Cs2NaIrO6 (No. 225)
functional: PBEsol
remark: doubtful
hole effective mass m_h* harmonically averaged over directions: 4.736 m_e

Y2Zn2Te (No. 187)
functional: r²SCAN
intrinsic resistivity at 300 K: 68 uOhm cm